compound & symmetry & functional & ωp [eV] & square root of the mean-square Fermi velocity [×10⁵ m/s] & resistivity–mean free path product (ρλ) [×10⁻¹⁶ Ω m²] & lowest free-carrier plasma energy [eV] & max. plasma freq. [eV] & figure of merit ρλ along the optimal transport axis [×10⁻¹⁶ Ω m²] \\
\hline
triclinic AuAsSe & P1 & r2SCAN & 4.68 & 9.36 & 22.0 & 1.47 & 7.69 & 8.53 \\